DFT results

Formula; Space group; Case; Method; Strain normal to the (001) plane [%]
K2PtBr6; #128; biaxially strained by +1.5% in the (001) plane; DFT-PBEsol; -1.556
α-NbO2; #88; biaxially strained by +1% in the (001) plane; DFT-HSE06; -0.791
NaCaIrH6; #129; biaxially strained by +1.6% in the (001) plane; DFT-HSE06; -0.738
Sm4SbSe3; #139; biaxially strained by -2% in the (001) plane; DFT-PBEsol; 0.150